Simulation summary

ωB97M-V/SMD//B3LYP-D4 gives the first intermediate in the aqueous cleavage of the Si-O bond of SiF3-OB(OH)2 (a cluster model of borosilicate glass) by F⁻ (3 further explicit waters, etchant at 1 mol/L, associative path; at this point: adduct) a Si-O Wiberg bond order (bond to the leaving group) of 0.67, an intrinsic atomic orbital charge on the central Si of 2.06 e and an intrinsic atomic orbital charge on the leaving O of -0.89 e.
PBEsol on r2SCAN geometries gives W migration by the vacancy mechanism in RuAl (Pm-3m) (on Al's site, paired with a vacancy of Al) (remark: not checked against measurements; the vacancy wasn't relaxed in its final electronic state) a solute-vacancy binding energy (positive if they attract) of -0.10 eV.
r2SCAN+rVV10 predicts that a free-standing wurtzite (P6_3mc) AlN(0001) slab with 6 cation layers (2×2 cell, with 3 × (Cl⁻ added on the positive face and H⁺ added on the negative face) per 33 Å² cell) (remark: not checked against measurements) has a mean cation Bader charge in cation layer 1 (counted from the polarization's positive face) of 2.41 e, a mean cation Bader charge in cation layer 2 (counted from the polarization's positive face) of 2.41 e, a mean cation Bader charge in cation layer 3 (counted from the polarization's positive face) of 2.41 e, a mean cation Bader charge in cation layer 4 (counted from the polarization's positive face) of 2.41 e, a mean cation Bader charge in cation layer 5 (counted from the polarization's positive face) of 2.41 e and a mean cation Bader charge in cation layer 6 (counted from the polarization's positive face) of 2.41 e.
r2SCAN meta-GGA gives an adsorbed hafnium atom on the Al-terminated (101) facet of Al<sub>3</sub>Hf in the D0_22 phase (ideal cut, lowest-energy termination) (remark: not checked against measurements; its lowest form is Hf on Al's site plus Al adatom; may include the magnetism of the slab's underside; uses lower magnetic states in which it wasn't relaxed) a Vineyard attempt frequency (along [010]) of 0.71 THz and a magnitude of the saddle's imaginary frequency (along [010]) of 1.6 THz.
optB88-vdW//r2SCAN+rVV10 predicts that MoO2Cl2 adsorbed on a full inhibitor layer of acetylacetone (enol) (bound by Hacac → C5H7O2* + ½ H2; 3.4 per nm²) on clean (100) surface of TiN (1.78 nm² cell) (remark: not checked against measurements; the adsorbed precursor is ionized, so this holds only at about one per cell) has a molecular adsorption energy (negative if bound) of -1.07 eV.
HSE06 on r2SCAN geometries gives an O atom (bonded to 2 In and 1 Ga; 2.64 Å from the defect) at an O vacancy holding two H (charge +2; as one H on metal and a hydroxyl; the missing O was bonded to 2 In and 1 Ga; nearest metals Ga at 1.8 Å, In at 2.2 Å, In at 2.4 Å, Ga at 3.4 Å and Zn at 3.5 Å) in In-Ga-Zn oxide (amorphous, 3:1:2 metal atomic ratio) (remark: such values missed their lab check; a learned potential made the glass; the sign means little, as η is near 1) a quadrupole coupling C_Q of ¹⁷O of 5.37 MHz.
DFT (PBEsol) gives the anatase polymorph of TiO<sub>2</sub> with substitution of 1 Ti by Al and 1 O by Cl in every 16 formula units (lowest arrangement found, stress-free, space group P1, the ideal anatase cell's axes a ≤ b, single domain at 0 K and fixed strain) (remark: the same calculation in r2SCAN+rVV10 missed its lab check; the cell is polar, so this may be a frozen ferroelectric's response) a permittivity between fields of ±1 MV/cm (along b) of 93.3, a polarization induced by 1 MV/cm (along b, in the stiffer sense) of 6.54 μC/cm², an energy density stored at 1 MV/cm (along b, in the stiffer sense) of 3.19 J/cm³, a polarization induced by 1 MV/cm (along b, in the softer sense) of 9.81 μC/cm² and an energy density stored at 1 MV/cm (along b, in the softer sense) of 4.69 J/cm³.
ωB97X-D3(BJ) gives gaseous SnFI2⁺ (singlet, cation of: fluorodiiodotin) a Hirshfeld charge on the Sn atom of 0.75 e, a Hirshfeld charge on the F atom of -0.22 e and a Hirshfeld charge on each I atom of 0.23 e.
DD-PBE0 + transition-state theory with r2SCAN prefactors predicts that O-site vacancy in amorphous quaternary In–Ga–Zn–O, In:Ga:Zn = 2:3:1 (174-atom sample no. 7) (remark: a learned potential made the glass; not checked against measurements; a lower path may be missing) has a log10 of the defect's diffusivity in cm²/s (at 100 °C, Fermi level at the conduction band minimum, with trapping at charge 0) of -28.2, a log10 of the defect's diffusivity in cm²/s (at 200 °C, Fermi level at the conduction band minimum, with trapping at charge 0) of -22.5, a log10 of the defect's diffusivity in cm²/s (at 300 °C, Fermi level at the conduction band minimum, with trapping at charge 0) of -18.7 and a log10 of the defect's diffusivity in cm²/s (at 400 °C, Fermi level at the conduction band minimum, with trapping at charge 0) of -15.9.
r2SCAN meta-GGA gives substitutional Ni on the Si site at the 30° Shockley partial dislocation in cubic Si (Fd-3m, cubic) (Burgers vector 1/6⟨112⟩, line along ⟨110⟩, glide plane (111), core structure: glide set, with its core atoms paired along the line, one defect per 15.4 Å of line) a distance from Ni to its nearest atom (at the core, charge 0) of 2.26 Å, a Löwdin charge of Ni (at the core, charge 0) of 0.49 e, a distance of its best site from the core's centre (charge 0) of 2.0 Å and an excess Voronoi volume of its best site in the clean core (charge 0) of 8.2 %.
CCSD(T)//ωB97X-D3(BJ) predicts that the gas-phase ion-pair formation e⁻ + ZrCp(NH2) → ZrCp⁺ + NH2⁻ + e⁻ (remark: not checked against measurements) has a thermochemical threshold energy at 0 K of 9.22 eV.
RPBE on r2SCAN+rVV10 geometries predicts that single Pd atom on unsupported 1H-phase MoTe<sub>2</sub> monolayer with one substitutional O at an upper-face Te site (remark: not checked against measurements) has a barrier to pass through the sheet from where it lands (from above) of 1.49 eV and a barrier to pass through the sheet from where it lands (from below) of 1.74 eV.
scalar-relativistic r2SCAN predicts that an isolated neutral Ne–Nb atom pair (lowest electronic state found, positive if the Nb end is positive) has a dipole moment (0.2 Å apart) of -1.73 D, a dipole moment (0.25 Å apart) of -1.78 D, a dipole moment (0.3 Å apart) of -1.85 D, a dipole moment (0.35 Å apart) of -2.01 D, a dipole moment (0.4 Å apart) of -2.23 D and a dipole moment (0.45 Å apart) of -2.72 D.
ωB97M-V//ωB97X-D3(BJ) gives the gas-phase electron-impact dissociative ionization e + As(OH)<sub>3</sub> → As(OH)<sub>2</sub>⁺ + OH + 2e (remark: not checked against measurements) a thermochemical threshold energy at 0 K of 11.35 eV.
LAK on r2SCAN geometries gives a Ga atom (bonded to 5 O; 3.87 Å from the defect) at interstitial H (charge -1; as H on metal; nearest metals Ga at 1.5 Å, Ga at 2.5 Å, In at 2.5 Å, Ga at 3.0 Å and Ga at 3.2 Å) in non-crystalline In-Ga oxide of metal composition In:Ga = 1:5 (remark: such values missed their lab check; a learned potential made the glass; usually not the lowest form at this charge; includes a lasting rearrangement of the glass) a quadrupole coupling C_Q of ⁷¹Ga of -22.1 MHz.
transition-state theory with Eckart tunneling on ωB97M-V//ωB97X-D3(BJ) predicts that the gas-phase reaction MoO2Br2 + Si(OCH3)(OSiH3)3 → MoO(OSi(OSiH3)3)(CH3O)Br2 (second reactant: a molecular model of a methoxy group; surface modeled: silica) (remark: not checked against measurements; part of the path wasn't followed, so the barrier may be higher) has a log10 of the rate constant in cm³ molecule⁻¹ s⁻¹ (100 °C, high-pressure limit) of -24.1, a log10 of the rate constant in cm³ molecule⁻¹ s⁻¹ (200 °C, high-pressure limit) of -22.7, a log10 of the rate constant in cm³ molecule⁻¹ s⁻¹ (300 °C, high-pressure limit) of -21.8 and a log10 of the rate constant in cm³ molecule⁻¹ s⁻¹ (400 °C, high-pressure limit) of -21.2.
scalar-relativistic r2SCAN gives an isolated neutral Mn–In atom pair (lowest electronic state found) a highest occupied orbital energy (2.2 Å apart) of -3.80 eV, a highest occupied orbital energy (2.4 Å apart) of -3.91 eV and a highest occupied orbital energy (2.6 Å apart) of -3.67 eV.
a mean-field microkinetic model on optB88-vdW//rev-vdW-DF2 (worse than guessing on published processes) gives thermal ALD of rhodium films on Rh(211) from Rh(CH<sub>2</sub>CHCH<sub>2</sub>)<sub>3</sub>, with N<sub>2</sub>H<sub>4</sub> as the second reactant (doses: 10 Pa for 2 s then 100 Pa for 10 s, with 5 s purges) (remark: this model missed its lab check; every site acts as a step edge in the model; the precursor already loosens a ligand as it lands; the model has no sink for the precursor's carbon, so any that stays limits growth; no sign that the precursor is stable; the window has gaps) a highest temperature of the ALD window (scanned from 50 to 400 °C) of 400 °C.
one-shot HSE06 on r2SCAN+rVV10 orbitals and geometries gives a free-standing α-PbO<sub>2</sub>-type (Pbcn) TiO<sub>2</sub>(001) slab with 5 cation layers (indexed on a 4.5 × 5.5 × 4.9 Å cell, bare) (remark: not checked against measurements; the k-mesh can miss a band edge) an ionisation energy (mean of both faces) of 7.90 eV.
r2SCAN+rVV10 predicts that the reaction CoCp(CO)2 → CoCp(CO)2* (between the inhibitors; CoCp(CO)2 = dicarbonyl(cyclopentadienyl)cobalt) at a full inhibitor layer of bis(dimethylamino)dimethylsilane (bound by SiMe2(NMe2)2 → SiC6H17N2* + ½ H2; 1.9 per nm²) on bare Ru(0001) (1.57 nm² cell) (remark: not checked against measurements; the inhibitors move aside, over an unknown barrier) has a reaction energy (from the separated reactants to the adsorbed products) of -2.00 eV.
r2SCAN with semicore states gives an In atom (bonded to 6 O at 2.12 to 2.49 Å) in amorphous InGaZnO<sub>4</sub> generated with a cooling rate of 3 K/ps (defect-free, quenched sample 4) (remark: such values missed their lab check, which had only other elements; a learned potential made the glass; the sign means little, as η is near 1) a quadrupole coupling C_Q of ¹¹⁵In of -156 MHz.
r2SCAN+rVV10 predicts that a surface O atom (bonded to Si, and to Hf of the adsorbate; level with the adsorbate-free surface's top heavy atom; one of 2 alike) beside the adsorbed product of the step O-H* + O-HfCl3* → (O)2HfCl2* + HCl (earlier: HfCl4 binds at O-H and loses Cl as HCl) on α-cristobalite SiO2(101) with 4.9 single silanols per nm² (coverage 0.61 per nm²) (remark: the product may have lower forms) has a bond length O-Si of 1.62 Å and a bond length O-Hf (to the adsorbate) of 1.92 Å.
r2SCAN+rVV10 predicts that one Ne atom in OH-containing amorphous SiO<sub>2</sub> (OH/Si molar ratio 1/6, cell composition Si<sub>36</sub>O<sub>75</sub>H<sub>6</sub>) (at one cell's lowest site, centred 3.15 Å from the nearest atom of the undisturbed glass, closest contact Ne to O 3.15 Å, at rest) (remark: the glass is a bond-switching model) has a Bader charge of Ne of -0.01 e, a largest displacement of an atom of the glass of 0.03 Å and a strain energy of the glass of 0.00 eV.
r2SCAN-D4//rev-vdW-DF2 predicts that solid Ru(C14H15)(C5Me5) (C14H15 has SMILES Cc1c2c(c(C)[c-]3cccc13)CCC2) (molecular crystal, space group P-1, 2 formula units per primitive cell) (remark: the same calculation in rev-vdW-DF2 missed its lab check on differences between like compounds) has a static sublimation energy (no vibrations) of 120.9 kJ/mol, a sublimation enthalpy at 298 K (estimated as the static energy minus 2RT) of 115.9 kJ/mol and a D4 dispersion part of the static sublimation energy of 85.5 kJ/mol.